First-principles data

| crystal | system | theory | remark | NQCC C_Q for Ga-71 [MHz] | quadrupolar asymmetry parameter ηQ |
|---|---|---|---|---|---|
| amorphous InGaZnO4 of low density (5.24 g/cm³) | Ga atom (bonded to 4 O; 3.61 Å from the defect) at interstitial H (charge -1; as H on metal; nearest metals In at 1.7 Å, Ga at 2.7 Å, Zn at 3.0 Å, Zn at 3.3 Å and Ga at 3.5 Å) | r²SCAN | such values missed their lab check; a learned potential made the glass; usually not the lowest form at this charge | -9.7 | 0.58 |